Crystal	Method	Remark	Result
freestanding 2H-phase MoS2 monolayer with one S atom replaced by N under 4% in-plane biaxial tension	rev-vdW-DF2	not checked against measurements	E_f (q = 0) relative to N2 gas and α-S 2.04 eV
P on Se's site beside a vacancy of Se across the layer in free-standing monolayer 2H-WSe2	r2SCAN+rVV10	a lower bound, as the guest's own compounds aren't counted; not checked against measurements	neutral formation energy, W-rich, with P from black P 2.61 eV; neutral formation energy, Se-rich, with P from black P 4.23 eV
P on S's site in free-standing monolayer 1T-SnS2	rev-vdW-DF2	not checked against measurements	formation energy when neutral (from black P and α-S) 2.24 eV
single oxygen atom adsorbed on a suspended InSe monolayer	r2SCAN+rVV10	the same atoms are lower as another defect; not checked against measurements	ΔHf(q = 0) vs O2 gas -0.02 eV